DFT results

## 3C-SiC (F-43m), Pt on Si's site, 3C polytype, charge -1, spin 3/2, about Td symmetry, nucleus: C with 4 Si at 1.89 Å, 5.66 Å from the atom with the most spin, mean of 12 alike
r2SCAN on HSE06 geometries results
net unpaired spin inside the atomic Voronoi polyhedron: 0.001 electrons

## rutile (titania), palladium replacing titanium, charge -2, spin 1, about D2h symmetry, nucleus: Ti with 6 O at 1.86 to 2.00 Å, 3.57 Å from the atom with the most spin, mean of 4 alike
r2SCAN on HSE06 geometries results
net unpaired spin inside the atomic Voronoi polyhedron: 0.033 electrons

## monoclinic hafnium dioxide, barium replacing hafnium neighboring an oxygen vacancy, charge +1, spin 1/2, on the O site with 3 Hf at a mean 2.08 Å, about C1 symmetry, nucleus: Hf with 7 O at 2.05 to 2.26 Å, 2.25 Å from the atom with the most spin
r2SCAN on HSE06 geometries results
remark: this charge is never the stable one
net unpaired spin inside the atomic Voronoi polyhedron: -0.007 electrons

## beta-trisilicon tetranitride, silver replacing silicon, charge -1, spin 1, about Cs symmetry, nucleus: Si with 4 N at 1.69 to 1.74 Å, 3.19 Å from the atom with the most spin, mean of 2 alike
DFT-HSE06 results
net unpaired spin inside the atomic Voronoi polyhedron: 0.008 electrons
s contribution to the site's PAW-sphere spin magnetisation: -0.001 electrons
d-orbital spin population in the atom's PAW sphere: 0.007 electrons

## diamond cubic elemental silicon (Fd3̄m), substitutional gold impurity neighboring a chromium interstitial defect, charge 0, spin 3/2, about C3v symmetry, nucleus: Si with 4 Si at 2.32 to 2.42 Å and 1 Cr at 2.51 Å, 2.51 Å from the atom with the most spin, mean of 3 alike
DFT-HSE06 results
remark: may be spin-contaminated; sensitive to the k-mesh
net unpaired spin inside the atomic Voronoi polyhedron: 0.072 electrons
s contribution to the site's PAW-sphere spin magnetisation: -0.003 electrons
net p-electron spin within the atom's projector augmented-wave sphere: 0.012 electrons
d-orbital spin population in the atom's PAW sphere: 0.007 electrons

## ZB indium(III) phosphide, indium-on-phosphorus antisite defect, charge +3, spin 1/2, about Cs symmetry, nucleus: P with 4 In at 2.56 to 2.60 Å, 3.31 Å from the atom with the most spin, mean of 2 alike
DD-PBE0 on HSE06 geometries results
remark: this charge is never the stable one
net unpaired spin inside the atomic Voronoi polyhedron: 0.075 electrons

## monoclinic ZrO2 (P21/c), Hf on Zr's site next to Ti on Zr's site, charge -2, spin 1, about C1 symmetry, nucleus: Ti with 7 O at 2.15 to 2.34 Å, part of the defect and with the most spin
DFT-HSE06 results
net unpaired spin inside the atomic Voronoi polyhedron: 1.587 electrons
s contribution to the site's PAW-sphere spin magnetisation: 0.008 electrons
net p-electron spin within the atom's projector augmented-wave sphere: 0.011 electrons
d-orbital spin population in the atom's PAW sphere: 1.487 electrons

## zircon-type ZrSiO₄, lanthanum replacing zirconium neighboring lanthanum replacing zirconium, charge +2, spin 2, about C2 symmetry, nucleus: Si with 4 O at 1.60 to 1.65 Å, 1.65 Å from the atom with the most spin, mean of 2 alike
r2SCAN on HSE06 geometries results
remark: the defect's images may have set the spin's place
net unpaired spin inside the atomic Voronoi polyhedron: -0.011 electrons

## alpha-Al2O3 (R-3c), C on Al's site next to Hf on Al's site, charge +1, spin 1/2, about C3 symmetry, nucleus: Hf with 6 O at 1.99 to 2.08 Å, part of the defect, 3.09 Å from the atom with the most spin
r2SCAN on HSE06 geometries results
remark: this charge is never the stable one
net unpaired spin inside the atomic Voronoi polyhedron: 0.004 electrons

## zinc-blende Si₀.₅Ge₀.₅, cadmium replacing silicon, an ordered alloy, charge 0, spin 1, about C3v symmetry, nucleus: Cd with 4 Ge at 2.50 to 2.60 Å, part of the defect, 2.6 Å from the atom with the most spin
DD-PBE0 on HSE06 geometries results
remark: the ground state is unsure; probably depends on the cell's size
net unpaired spin inside the atomic Voronoi polyhedron: 0.172 electrons

## A-lanthanum(III) oxide, yttrium replacing lanthanum neighboring an oxygen vacancy, charge +1, spin 1/2, on the O site with 6 La at a mean 2.73 Å, about Cs symmetry, nucleus: La with 7 O at 2.35 to 2.78 Å, 6.14 Å from the atom with the most spin, mean of 2 alike
DD-PBE0 on HSE06 geometries results
net unpaired spin inside the atomic Voronoi polyhedron: 0.001 electrons

## ordered Hf₀.₅Zr₀.₅O₂ (Pc), rhodium replacing hafnium, polar orthorhombic phase, Hf and Zr in alternate (001) planes, charge +1, spin 1, about C1 symmetry, nucleus: Zr with 7 O at 2.06 to 2.28 Å, 3.64 Å from the atom with the most spin
PBEsol on HSE06 geometries results
net unpaired spin inside the atomic Voronoi polyhedron: 0.007 electrons